Simulation summary

compound & system & theory & d_min(Ti-N) to the leaving ligand in the reactant [Å] & maximum Ti–N bond distance to the dissociating ligand in the undissociated reactant [Å] & total Wiberg-Mayer bond order to the leaving ligand & Bader charge of the leaving ligand in the reactant [e] & electronic dissociation energy with fragments kept at their geometries in the reactant [kJ/mol] \\
\hline
the gas-phase reaction TiCl3(Me-amd) → TiCl3 + Me-amd & Me-amd: N,N'-dimethylacetamidinato & PBE0-D3(BJ) & 2.014 & 2.070 & 1.18 & -0.40 & 432 \\